DFT results

compound & symmetry & case & method & substitution energy [eV] \\
\hline
rhombohedral KNbO$_{3}$ & - & lead atom occupying a niobium lattice site, 1 of 7 replaced & MACE-MPA-0 (machine-learned potential) & 7.62 \\
Te$_{2}$Br & Pnma, No. 62 & chlorine atom occupying a bromine lattice site (site 2 of 2), 1 of 16 replaced & HSE06+D3(BJ) & -0.06 \\